DFT results

Q: What does MS-PBEl give for ordered GaAs₀.₂₅Sb₀.₇₅ in I4̄2m, No. 121?
A: The calculated electronic gap between occupied and empty levels is 0.130 eV.